First-principles data

Within r²SCAN on r²SCAN+rVV10 geometries, an M-phase (P21/c) HfO₂ (-111) film with 6 layers of metal ions and vacuum on both sides (adsorbate-free, 2 In substituted for Hf and 1 O removed per 44 Å² cell, In one cation layer below the outermost) (remark: the same calculation in r2SCAN+rVV10 missed its lab check) is found to have a segregation energy from the film's middle (negative if favorable) of -0.055 eV per In.